{"compound": "MgSnFeF6", "space_group": "C2", "method": "r²SCAN", "max. atomic spin moment m_s [μ_B]": 3.517}
{"compound": "InGa5Al2As8", "space_group": "C2", "method": "PET-OMat-S (machine-learned potential)", "isotropic aggregate V_P [km s⁻¹]": 4.754, "shear sound speed (polycrystalline) [km s⁻¹]": 2.757, "Θ_D (elastic) [K]": 313.9}
{"compound": "Ti2CF2", "system": "free-standing 2D crystal", "method": "r²SCAN", "a-axis lattice constant [angstrom]": 3.039, "thickness d from the bottommost to the topmost atom [angstrom]": 4.741}
{"compound": "BaMg2Si2", "space_group": "I4/mmm", "system": "(100) surface, thickness t = 13.8 Å", "method": "MVS", "electronic density of states near the Fermi level (within about 0.2 eV) [states/eV per atom]": 0.162}
{"compound": "zinc-blende AlAs", "space_group": "F-43m", "system": "(110) surface, 6.0 Å film", "lab value": "AlAs (F-43m): ionisation energy 6 eV", "method": "PBEsol+SOC", "VBM depth below vacuum [eV]": 5.4}
{"compound": "Sc6P2S3O", "space_group": "P-1", "system": "Sb at the P position, 1-in-6 replacement", "method": "r²SCAN", "substitutional energy [eV]": 2.5}
{"compound": "Cr7Fe", "space_group": "R-3m", "system": "Cu at the Fe position, 1-in-4 replacement", "method": "GGA-PBEsol", "a-axis lattice constant [angstrom]": 7.950, "unit-cell parameter c [angstrom]": 9.734, "average of the 8 shortest interatomic distances from the doping site [angstrom]": 2.484, "ΔV_atom/V_atom [%]": 0.304}
{"compound": "LaPtAs", "space_group": "P-6m2", "system": "(11-20) surface, thickness t = 6.5 Å", "method": "GGA-PBEsol", "surface energy σ [J m-2]": 1.3}
{"compound": "Ba3Fe2SnO9", "space_group": "P-3m1", "method": "PBEsol+DMFT", "largest long-lived d-shell local moment in the paramagnetic state [μ_B]": 3.869, "largest instantaneous d-shell magnetic moment [μ_B]": 4.018}
{"compound": "Cd2HgZnSe4", "space_group": "Amm2", "system": "neutral Cd vacancy, 32-site supercell, all Δμ = 0 relative to the elemental phases", "method": "r²SCAN", "defect formation enthalpy ΔH_f [eV]": 3.4}
{"compound": "Ga4TeS3", "space_group": "Cm", "method": "PET-OMAD-S+D3(BJ) (machine-learned potential)", "ΔH_f [eV per atom]": -0.6}
{"compound": "Ag4Al5", "space_group": "P-1", "system": "(010) surface, thickness t = 8.5 Å", "method": "PET-MAD-S 1.6 (machine-learned potential)", "surface energy σ [J m-2]": 1.1}
{"compound": "NbPd", "space_group": "P4/mmm", "system": "(110) surface, 9.8 Å film", "method": "r²SCAN+rVV10", "vacuum work function [eV]": 4.2}
{"compound": "Li2SnO3", "space_group": "Cmc21", "system": "(100) surface, thickness t = 15.1 Å", "method": "r²SCAN+rVV10", "CBM depth below vacuum [eV]": 3.8}
{"compound": "ZnHgGe2P2As2", "space_group": "P1", "method": "GGA-PBEsol", "average volume per atom [Å3/atom]": 22}
{"compound": "CdSe", "space_group": "Fm-3m", "system": "Te at the Se position, 1-in-27 replacement", "method": "GGA-PBEsol", "electronic density of states near the Fermi level (within about 0.4 eV) [states/eV per atom]": 0.279}
{"compound": "Mo2PtC", "space_group": "P-3m1", "system": "(10-10) surface, thickness t = 10.0 Å", "method": "r²SCAN", "electronic density of states near the Fermi level (within about 0.2 eV) [states/eV per atom]": 0.647}
{"compound": "Fe3As", "space_group": "Pm-3m", "system": "(111) surface, 4.1 Å film", "method": "MACE-MPA-0 (machine-learned potential)", "surface energy σ [J m-2]": 1.2}
{"compound": "Mn2CoAl", "space_group": "F-43m", "method": "vdW-DF-C09", "remark": "doubtful: the moment doesn't fit the electron count, so bands are partly filled on this k-mesh", "max. atomic spin moment m_s [μ_B]": 3.198}
{"compound": "hexagonal LiO", "space_group": "P63/mmc", "system": "Sc at the Li position (site 1 of 2), 1-in-16 replacement", "method": "TASK", "total magnetic moment per cell [μ_B]": 2, "max. atomic spin moment m_s [μ_B]": 0.619}
{"compound": "V3Si", "space_group": "C2", "system": "Zn substituting for Si, 1 in 8", "method": "MACE-MPA-0 (machine-learned potential)", "substitutional energy [eV]": 2.2}
{"compound": "α-HGaO2", "space_group": "Pnma", "system": "(010) surface, 7.4 Å film", "method": "r²SCAN", "surface energy σ [J m-2]": 1.5}
{"compound": "Y2IrSi", "space_group": "Amm2", "system": "(010) surface, thickness t = 8.3 Å", "method": "HSE12", "calculated band gap [eV]": 0.0}
{"compound": "In2Sb2S3Te3", "space_group": "R3m", "system": "P substituting for S (site 3 of 3), 1 in 12", "method": "SevenNet-l3i5+D3(BJ) (machine-learned potential)", "substitutional energy [eV]": 1.4}